Simulation summary

Compound	Symmetry	Method	Result
LiCa$_{2}$Rh$_{3}$	R$\bar{3}$m, No. 166	r2SCAN meta-GGA	ρλ product along the least favorable axis 95.8 ×10⁻¹⁶ Ω m²; degree of spin polarization of the current 4 %
Pr$_{4}$O$_{3}$I$_{4}$	Pmm2, No. 25	r²SCAN+rVV10	formation energy -2.64 eV per atom
La$_{2}$PtGa$_{5}$	Cmcm, No. 63	r2SCAN meta-GGA	avg. Bader vol. (La) 22.3 Å^3; avg. Bader vol. (Pt) 28.4 Å^3; avg. Bader vol. (Ga) 19.8 Å^3
YScNpO6	P-31c	HSE06 hybrid DFT	theoretical E$_{g}$ 3.86 eV